polar o-ZrO2 with 3.12% of the cations replaced by Mg and 1.56% of the O sites left vacant as compensation, (111) film at +2% biaxial strain, one quasi-random Zr31MgO63 cell, uniform polarization reversal with oxygen crossing the cation planes, through Pbcm by DFT (PBEsol) (remark: the same calculation in r2SCAN+rVV10 missed its lab check; real films switch at far lower fields) -> forward intrinsic coercive field (maximum-slope estimate from the switching path) 15.3 MV/cm, theoretical intrinsic coercivity from the steepest slope of the polarization-reversal path, backward 14.4 MV/cm
wurtzite-type Al0.75Sc0.25N doped with zinc on 8.33% of the cation sites and oxygen on 8.33% of the anion sites, stress-free, one quasi-random Al32Sc12Zn4N44O4 cell, uniform polarization reversal through the layered hexagonal structure by DFT (r2SCAN) (remark: the same calculation in r2SCAN+rVV10 missed its lab check; real films switch at far lower fields) -> forward intrinsic coercive field (maximum-slope estimate from the switching path) 18.7 MV/cm, theoretical intrinsic coercivity from the steepest slope of the polarization-reversal path, backward 17.5 MV/cm
B-substituted wurtzite GaN (16.7% cation-site substitution), (0001) film at -3% biaxial strain, one quasi-random Ga40B8N48 cell, uniform polarization reversal through the layered hexagonal structure by DFT-LDA (remark: the same calculation in r2SCAN+rVV10 missed its lab check; real films switch at far lower fields) -> forward intrinsic coercive field (maximum-slope estimate from the switching path) 54.6 MV/cm, theoretical intrinsic coercivity from the steepest slope of the polarization-reversal path, backward 52.0 MV/cm
Sn-doped polar orthorhombic (Pca2_1) HfO2 with Sn on 6.25% of the cation sites and uncompensated vacancies on 3.12% of the O sites, stress-free, one quasi-random Hf30Sn2O62 cell, uniform polarization reversal with the polar and spacer layers swapping roles by DFT (PBEsol) (remark: the same calculation in r2SCAN+rVV10 missed its lab check; another path to the same state is lower; real films switch at far lower fields) -> forward intrinsic coercive field (maximum-slope estimate from the switching path) 14.5 MV/cm, theoretical intrinsic coercivity from the steepest slope of the polarization-reversal path, backward 9.3 MV/cm